Computed values

| crystal | symmetry | case | method | remark | result |
|---|---|---|---|---|---|
| hafnon (hafnium(IV) silicate) | - | titanium at the hafnium position (TiHf), net magnetization 1 μB (q = +1), 0 μB (q = 0) | DFT-HSE06 | from an extrapolated curve; such barriers missed their lab check, and real ones can be far lower | classical hole capture barrier at charge 0 from the configuration coordinate diagram 0.27 eV; Marcus barrier height for hole trapping at the defect with charge 0 0.28 eV |
| tantalum(IV) carbide | Fm-3m | free-standing wire, 0.62 nm across and running along [100],, 12-atom Ta6C6 repeat unit | RPBE on rescaled r2SCAN geometries | - | DOS at EF 0.555 states/(eV atom) |
| an O vacancy near the interface of HfO2/SiO2 on Si(001) (model 2) | - | 4.6 Å into the amorphous HfO2 from interface 3, the second interface of SiO2 with HfO2, at a site bonded to 3 Hf | DFT-r2SCAN | one site in one model; not converged with the cell's size; a lower structure may be missing; the same calculation in HSE06 missed its lab check | effective correlation energy U (negative for negative-U behavior), charge state +1 -0.32 eV |
| α-cristobalite SiO2(101) with 4.9 single silanols per nm² | - | band of the Hf-O stretch of OH bonded to Hf and Zr (one mode per cell) at the reacting site after the step Zr-O-H* + HfCl4 → Zr-O-HfCl3* + HCl (earlier: ZrCl4 binds at O-H and loses Cl as HCl, then H2O replaces the grafted group's Cl with OH, releasing HCl (three times)), 1.6 nm² cell | rev-vdW-DF2 | such values missed their lab check in r2SCAN+rVV10; the product may have lower forms; less sure, as it couples to atoms that were held | harmonic vibrational frequency 385 cm-1 |
| bare InP(111)A-(2×2) | - | reaction AsH3(g) → AsH2* + H* (dissociative adsorption; AsH2 goes to the In atom and H to the P atom) at two bonded surface atoms (bare In and bare P), 1.80 nm² surface cell | r2SCAN+rVV10 | this method missed its lab check on barriers | surface reaction barrier from the adsorbed reactant, E_act 0.85 eV; apparent activation energy (TS relative to the separated reactants) 0.47 eV; reverse activation energy 1.33 eV |
| rutile GeO2 | P42/mnm | interstitial S, in the lowest form on its migration path | DFT-HSE06 | a rival form or path lies close; not checked against measurements | algebraically smallest eigenvalue of Pij, the elastic dipole tensor, in the 0 charge state (positive if the crystal expands) 18.1 eV; middle principal value of the elastic dipole tensor Pij at q = 0 (positive = expands the crystal) 27.5 eV; P1 in the 0 charge state (elastic dipole principal values ordered P1 ≥ P2 ≥ P3, positive for dilatation of the crystal) 54.3 eV |
| In-Ga-Zn oxide (amorphous, 2:1:2 metal atomic ratio) | - | O atom (bonded to 1 In, 1 Ga and 1 Zn; 3.72 Å from the defect) at an O vacancy holding two H (charge +2; as one H on metal and a hydroxyl; the missing O was bonded to 2 In and 1 Zn; nearest metals In at 1.8 Å, Zn at 2.5 Å, Zn at 2.7 Å, In at 2.8 Å and Zn at 3.2 Å) | DFT-r2SCAN | not checked against measurements; a learned potential made the glass; the structure isn't a minimum in HSE06; includes a lasting rearrangement of the glass; without the cell's charged background, about 0.2 eV higher per unit of positive charge; with the core hole its sign may differ | O 1s binding energy shift without final-state effects, relative to the O average in the defect-free film -0.17 eV; ΔEB(O 1s, initial state) with respect to the same site in the defect-free cell -0.13 eV |
| N-on-O substitutional defect near the amorphous Al2O3/amorphous InGa3Zn2O8 heterointerface | - | z = 1.2 Å into a-Al2O3 (z = 0 at interface 1), bonding neighbors: 2 Al, 1 Ga | DFT-HSE06 | one site in one model; includes a wider rearrangement of the stack; not converged with the cell's size; an unsure charge correction; this method missed its lab check; includes rebonding | vertical trap level ET − EV(a-InGa3Zn2O8) for charge +5 → +4 3.32 eV; E(q = +4, geometry of q = +5) − E(q = +4, relaxed geometry) 2.18 eV; ΔQ between the relaxed geometries of charge states +5 and +4 7.6 amu^½ Å |
| amorphous In-Ga mixed oxide with a molar In-to-Ga ratio of 3:1 | - | In atom (neighbours O at 2.11, 2.14, 2.16 and 2.21 Å; nearest metal In at 2.90 Å; 2.14 Å from the defect) with the most spin in its sphere at an O vacancy with one H 3.4 Å away (charge 0; as H on metal; the missing O was bonded to 2 In and 1 Ga; the metals nearest to the vacant site are In at 2.0 Å, In at 2.1 Å, In at 3.4 Å, In at 3.5 Å and In at 3.7 Å) | HSE06 on r2SCAN geometries | a learned potential made the glass; this form is never the stable one in HSE06 | s-projected atomic spin population (PAW sphere) 0.097 electrons; p spin population ρp inside the atom's PAW sphere 0.064 electrons; nd↑ − nd↓ in the atom's PAW sphere 0.010 electrons |
| antipolar orthorhombic (Pbca) ZrO2 with Se on 6.25% of the anion sites | - | no applied stress or strain, modeled with a Zr32O60Se4 cell | r2SCAN+rVV10 | - | volume per cation 35.32 Å3 |
| first intermediate in the aqueous cleavage of the Si-O bond of Si(OH)3-OC2H5 (a cluster model of deposited SiO2) by water (helped by H3PO4) | - | 3 further explicit waters, etchant at 1 mol/L, associative path; at this point: adduct | B3LYP-D4/C-PCM | - | internuclear distance of the scissile Si–O bond to the leaving group 1.841 Å |
| gaseous Mo(PF3)3 | - | name: tris(trifluorophosphine)molybdenum | binary-encounter-Bethe (BEB) theory on G0W0 levels//ωB97X-D3(BJ) | not checked against measurements | total ionisation cross section σ_ion for 10 eV electrons 0.536 Å²; total ionisation cross section σ_ion for 12 eV electrons 1.41 Å²; total ionisation cross section σ_ion for 15 eV electrons 2.85 Å²; total ionisation cross section σ_ion for 20 eV electrons 6.46 Å²; total ionisation cross section σ_ion for 30 eV electrons 13.6 Å²; total ionisation cross section σ_ion for 50 eV electrons 20.7 Å² |